Calculated properties

compound & space group & system & theory & remark & result \\
\hline
the gas-phase reaction PH3 + NH3 → PH2(NH2) + H2 & - & - & PBE0-D3(BJ) & - & imaginary frequency of the transition state (absolute value) 1025 1/cm; TS N-H bond distance (cleaving bond) 1.122 Å; TS P-H bond distance (cleaving bond) 1.933 Å; d‡(H···H), forming bond 1.314 Å; TS P-N bond distance (bond being made) 1.859 Å \\
amorphous InGaZnO$_{4}$ cooled from the melt at 3 K/ps & - & O atom (bonded to 3 In; to 3 In and 1 Zn without the defect; 2.19 Å from the defect) at an O vacancy (charge +2; the missing O was bonded to 2 In, 1 Ga and 1 Zn; nearest metals In at 2.0 Å, Zn at 2.1 Å, Ga at 2.3 Å, In at 2.8 Å and In at 2.8 Å) & r2SCAN meta-GGA & not checked against measurements; a learned potential made the glass; includes a lasting rearrangement of the glass; without the cell's charged background, about 0.2 eV higher per unit of positive charge; with the core hole its sign may differ & O 1s BE shift (initial state only) vs. mean O BE of the defect-free film 0.23 eV; initial-state chemical shift of the O 1s XPS binding energy from the same atom's defect-free value 0.08 eV \\
C$_{2}$H$_{5}$/Co(0001) & - & - & rev-vdW-DF2 & - & net QTAIM charge on the adsorbate -0.31 e; adsorption-induced work function shift Δφ for a surface area of 0.85 nm² per adsorbate -0.79 eV; maximum harmonic vibrational wavenumber of the adsorbate 3025 1/cm \\
vacuum-separated Hf$_{0.5}$Zr$_{0.5}$O$_{2}$ (110) slab containing 8 cation layers and constructed from the monoclinic structure (space group P21/c) & - & Hf and Zr in alternate planes, 2×1 cell, bare & LDA on r2SCAN+rVV10 geometries & not checked against measurements & γ$_{surf}$ (mean of both faces) 1.64 J/m2; relative energy ΔE referenced to monoclinic P21/c bulk 488.7 meV per cation; parent bulk phase energy with the monoclinic (P21/c) bulk set to zero 0.3 meV per cation; magnitude of the vacuum-level step across the film 0.02 eV \\
beta-silicon nitride & - & O at an interstitial site, charge 0, Cs symmetry & r2SCAN meta-GGA & - & d(O–N) at the defect 1.513 Å; total spin magnetic moment 0 μB \\
Hf$_{2}$Ga intermetallic & I4/mcm & r2SCAN structure & HSE06 hybrid DFT & - & ballistic-limit conductance per cross-sectional area, current crossing the (001) plane 0.776 ×10¹⁵ S/m²; ballistic-limit conductance per cross-sectional area, current crossing the (100) plane 0.469 ×10¹⁵ S/m²; ballistic-limit conductance per cross-sectional area, current crossing the (110) plane 0.465 ×10¹⁵ S/m²; ballistic-limit conductance per cross-sectional area, current crossing the (101) plane 0.712 ×10¹⁵ S/m²; ballistic-limit conductance per cross-sectional area, current crossing the (111) plane 0.673 ×10¹⁵ S/m² \\
Mo & Im-3m & interstitial S at the 1/2⟨111⟩ screw dislocation, Burgers vector 1/2⟨111⟩, line along ⟨111⟩, one defect per 8.1 Å of line & DFT (PBEsol) & - & nearest-neighbor distance of S at the dislocation core 2.26 Å; Löwdin charge on S at the dislocation core 0.26 e; lowest-energy site to core center distance 1.4 Å; excess Voronoi volume of the lowest-energy site, evaluated in the undecorated dislocation core 2.8 % \\
titanium monosilicide & Pnma & N trapped at a vacancy of Si & r2SCAN+rVV10 on rescaled r2SCAN geometries & not checked against measurements & log10 of the vacancy concentration per host atom required to trap 50% of the N at 100 °C -36.7; log10 of the vacancy concentration per host atom required to trap 50% of the N at 400 °C -20.4; log10 of the vacancy concentration per host atom required to trap 50% of the N at 800 °C -12.8 \\